rev-vdW-DF2 gives the elementary step SiF3CH3* → SiF2CH3* + F* on the Si-terminated (011) surface of PtSi (axes b < a < c) (remark: not checked against measurements) a ΔE of reaction with adsorbates at infinite separation of -0.94 eV. RPBE//rev-vdW-DF2 predicts that the reaction Ru(CH2CHCH2)2(cod)* → Ru(CH2CHCH2)(CH2CHCH)(cod)* + H* on Ru(0001) (cod: 1,5-cyclooctadiene) (remark: this method puts whole depositions too far uphill) has a ΔE of reaction with adsorbates at infinite separation of -1.27 eV. rev-vdW-DF2 gives Ta(NH)Br* + H* → Ta(NH)* + HBr* on the N-terminated ε-TaN(10-11) surface (remark: this method puts whole depositions too far uphill) a ΔE of reaction with adsorbates at infinite separation of 2.90 eV. optB88-vdW//rev-vdW-DF2 gives the surface reaction NCH2CHN_ads → NCHCHN_ads + H_ads on NiAl(110), Al/Ni termination (remark: not checked against measurements) a ΔE of reaction with adsorbates at infinite separation of -0.06 eV. RPBE//rev-vdW-DF2 gives the decomposition of adsorbed MoCl to Mo and Cl adatoms on Mo(110) precovered with 14.3 × 10¹⁴ Si atoms/cm² (A = 1.12 nm²) (remark: this method puts whole depositions too far uphill; the surface itself rearranges) a ΔE of reaction with adsorbates at infinite separation of 0.22 eV. r2SCAN+rVV10 gives the reaction AsH2* + H* → AsH* + H2(g) (elimination from an adsorbed fragment; the group's H leaves with the other site's H) at two neighbouring rebonded atoms at a step's foot (Si-AsH2 and Si-H) on Si(001)-(2×1) with SB steps having rebonded edges and H passivation away from the reaction site (surface supercell of 4.73 nm²) (remark: not checked against measurements; its electronic state is in doubt; the path's product lies well above the lowest) a reaction energy with products at infinite separation of 2.03 eV and a desorption energy of the volatile product of 0.04 eV. rev-vdW-DF2//r2SCAN+rVV10 predicts that the etch step *RhF + *F → RhF2(g) (the Rh is an adatom, and takes F from the terrace) on F-covered Rh(111) (9.1 F atoms per nm² on the terrace) (cell area 0.99 nm²) (remark: not checked against measurements; another form of the site takes a further ligand with no barrier; its electronic state is in doubt; r2SCAN+rVV10's magnetism here may be an artefact) has a ΔE to the adsorbed final state, prior to desorption of -0.95 eV and an E_rxn to the adsorbed product (lowest-energy configuration found) of -1.17 eV. HSE06-D3(BJ)//r2SCAN+rVV10 gives the etch step *HfCl2 + HCl(g) → *HfCl2-Cl + H (on 1 O) (HCl splitting its H-Cl bond; once the site has reacted with 2 HCl) on clean (001)-oriented slab of monoclinic HfO2 (cell area 1.06 nm²) (remark: not checked against measurements; the surface is metastable, as it has a lower form) an E(product) − E(separated reactants) of -1.09 eV.